First-principles data

oxygen vacancy (V_O) close to the interface between amorphous HfO<sub>2</sub> and amorphous In<sub>3</sub>GaZn<sub>2</sub>O<sub>8</sub>, interface 2, depth 2.1 Å into a-HfO<sub>2</sub>, 4 hafnium neighbors | HISS (remark: one site in one model; shallow levels aren't counted; a lower structure may be missing) | lowest-formation-energy charge state across the whole amorphous In<sub>3</sub>GaZn<sub>2</sub>O<sub>8</sub> band gap 2 e
V_O–2F complex near the interface of a-Al<sub>2</sub>O<sub>3</sub> on a-In<sub>3</sub>GaZn<sub>2</sub>O<sub>8</sub>, distance from interface 2 into the amorphous In<sub>3</sub>GaZn<sub>2</sub>O<sub>8</sub>: 0.6 Å | DFT (r2SCAN) (remark: one site in one model; shallow levels aren't counted) | lowest-formation-energy charge state across the whole amorphous In<sub>3</sub>GaZn<sub>2</sub>O<sub>8</sub> band gap 0.00 e